Simulation summary

Formula, Space group, System, Functional, Remark, Result
Sc2GaF9, P-3m1, -, TASK, doubtful, directionally averaged hole effective mass (harmonic mean) 3.388 mₑ
Cd1 Hg1 Mg2 Se1 Te3, P1, -, DFT (r2SCAN), -, directionally averaged hole effective mass (harmonic mean) 0.331 mₑ; shear modulus (VRH average) 14.38 GPa; polycrystalline Young's modulus (Hill) 38.62 GPa; enthalpy of mixing ΔH_mix from the I-4 end members Mg2CdHgTe4 and Mg2CdHgSe4 6.424 meV per atom; νH 0.343; longitudinal acoustic velocity (polycrystalline average) 3.394 km/s
Ge1 O4 Zn2, R-3, -, r²SCAN+D3(BJ), doubtful, directionally averaged hole effective mass (harmonic mean) 3.413 mₑ
Ba1 Cd2 Rb2 S2 Se2, Cm, -, AK13, doubtful, directionally averaged hole effective mass (harmonic mean) 1.787 mₑ
KLuO2, P63/mmc, -, DFT (r2SCAN), -, directionally averaged hole effective mass (harmonic mean) 1.303 mₑ
Bi1 La1 O6 Sr1 Zr1, R3, -, DFT (r2SCAN), doubtful: two programs disagree under PBEsol, directionally averaged hole effective mass (harmonic mean) 1.955 mₑ; shear modulus (VRH average) 37.76 GPa; polycrystalline Young's modulus (Hill) 98.92 GPa; νH 0.310; longitudinal acoustic velocity (polycrystalline average) 4.599 km/s; vt (polycrystal) 2.414 km/s
Au1 Co1 S2, P6_3/mmc, -, DFT (r2SCAN), -, directionally averaged hole effective mass (harmonic mean) 0.868 mₑ
Al6 Co6 Li6 Nb4 Ta1 V1, P1, -, DFT (r2SCAN), doubtful: the gap is so narrow that the bands may be inverted, directionally averaged hole effective mass (harmonic mean) 0.846 mₑ
As3 Cs1 K1, Fmmm, -, TASK, -, directionally averaged hole effective mass (harmonic mean) 0.735 mₑ
Hg2 Mg3 Se5, I-4m2, -, DFT (r2SCAN), -, directionally averaged hole effective mass (harmonic mean) 0.404 mₑ
Cl1 I2 Li3, Imm2, -, DFT (r2SCAN), -, directionally averaged hole effective mass (harmonic mean) 1.116 mₑ
Pt1 S5 Se1 Sn1 Zr1, Cm, -, r²SCAN+rVV10, -, directionally averaged hole effective mass (harmonic mean) 1.231 mₑ; enthalpy of mixing ΔH_mix from the Cm end members ZrSnPtS6 and ZrSnPtSe6 -0.142 meV per atom
Li3 N12 Na1, C2/m, -, DFT (r2SCAN), -, directionally averaged hole effective mass (harmonic mean) 1.955 mₑ; enthalpy of mixing ΔH_mix from the C2/m end members LiN3 and NaN3 11.66 meV per atom
Be1 Cd2 Te3, Cmc2_1, -, DFT (r2SCAN), -, directionally averaged hole effective mass (harmonic mean) 0.305 mₑ
As1 Cd2 Ge1 P3 Si1, P1, -, DFT (r2SCAN), -, directionally averaged hole effective mass (harmonic mean) 0.228 mₑ; shear modulus (VRH average) 38.62 GPa; polycrystalline Young's modulus (Hill) 98.86 GPa; enthalpy of mixing ΔH_mix from the C2 end members Cd2Si2P3As and Cd2Ge2P3As -0.170 meV per atom; νH 0.280; longitudinal acoustic velocity (polycrystalline average) 5.270 km/s
Ag1 Ca2 Se4 Y1, P2/m, -, MS-PBEl, -, directionally averaged hole effective mass (harmonic mean) 0.582 mₑ
Ge1 Si3 Sn4, P3m1, -, DFT (r2SCAN), -, directionally averaged hole effective mass (harmonic mean) 0.083 mₑ; enthalpy of mixing ΔH_mix from the P63/mmc end members SnGe and SnSi 2.930 meV per atom
Cd1 Pb1 Se4 Sn2, C2/m, -, DFT (LDA), doubtful: the gap is so narrow that the bands may be inverted, directionally averaged hole effective mass (harmonic mean) 0.164 mₑ
Br6 Cs1 Mn1 Y1, P312, -, hybrid DFT (HSE06), doubtful, directionally averaged hole effective mass (harmonic mean) 3.559 mₑ
Ga1 In1 Se2, P3m1, "sheet, 3-layer stack", DFT (LDA), -, directionally averaged hole effective mass (harmonic mean) 1.962 mₑ
Hg2Mg2Zn2SSe5, Cm, -, DFT (r2SCAN), -, directionally averaged hole effective mass (harmonic mean) 0.350 mₑ; enthalpy of mixing ΔH_mix from the Cm end members Hg2Zn4SSe5 and Hg2Mg4SSe5 6.286 meV per atom
N2 S1 Ti2, Cmc2_1, -, DFT-PBEsol, doubtful, directionally averaged hole effective mass (harmonic mean) 1.482 mₑ
Cd1 Na1 O2 Rb1, C2/c, -, DFT (r2SCAN), -, directionally averaged hole effective mass (harmonic mean) 1.393 mₑ
CrAlSe3, Cmc21, -, r²SCAN+rVV10, -, directionally averaged hole effective mass (harmonic mean) 0.704 mₑ; maximum site-projected spin moment 3.151 Bohr magnetons